We ran vdW-DF3-opt1 on Sn$_{2}$SeTe [No. 31] (constrained to the Ge$_{2}$SeTe lattice) and found that its DOS within ~0.2 eV of E$_{F}$ is 0.088 states/eV per atom.
We ran DFT-r2SCAN on VCu [No. 221] (constrained to the VRu lattice) and found that its mean nearest-neighbour distance is 2.586 Å and its avg. NN distance at the Cu site (8 neighbors) is 2.586 Å.
We ran rev-vdW-DF2 on Sb8Se5STe6 [Cm] (-1.5% uniaxial strain along [100]) and found that its calculated band gap is 0.16 eV.
We ran PET-OMat-S (machine-learned potential) on InAuAs2 [C2/m] (-1.6% biaxial strain in the (001) plane) and found that its mean atomic volume is 23.0 Å^3/atom.